Simulation summary

Hf2Te in C2/m; DFT (r2SCAN); ω_max(Γ) without LO-TO splitting: 181 cm^-1
YAl3C3 in P6_3/mmc; DFT (r2SCAN); ω_max(Γ) without LO-TO splitting: 854 cm^-1
Ti8C5 in R-3m; DFT (r2SCAN); ω_max(Γ) without LO-TO splitting: 700 cm^-1
VSe2 in P6_3/mmc; r²SCAN+rVV10; ω_max(Γ) without LO-TO splitting: 350 cm^-1
Ba2Ga2O5 in Pbca; DFT (r2SCAN); ω_max(Γ) without LO-TO splitting: 705 cm^-1